{"formula": "MoNb", "sg": "Cmmm", "xc": "r2SCAN", "density ρ [g/cm3]": 9.408, "mean NN distance [Å]": 2.766, "a [Å]": 3.218, "b [Å]": 4.604, "c-axis length [Å]": 4.500, "shortest interatomic distance involving Mo [Å]": 2.766}
{"formula": "Gd2S3-type Sc2O3", "expt.": "Sc2O3 (Ia-3): density = 3.86 g/cm³ (calculated theoretical (pore-free) density)", "xc": "HSE06", "density ρ [g/cm3]": 4.443, "mean NN distance [Å]": 2.087, "a [Å]": 5.590, "b [Å]": 3.044, "c-axis length [Å]": 12.12, "shortest interatomic distance involving Sc [Å]": 2.044}
{"formula": "SrRhBr6", "sg": "R-3m", "xc": "SevenNet-0 (machine-learned potential)", "lowest zone-centre optic mode frequency (negative when imaginary) [cm^-1]": 16.56}
{"formula": "Ti2SiGeO8", "sg": "I-4m2", "xc": "HSE06", "calculated minimum direct band gap [eV]": 4.453}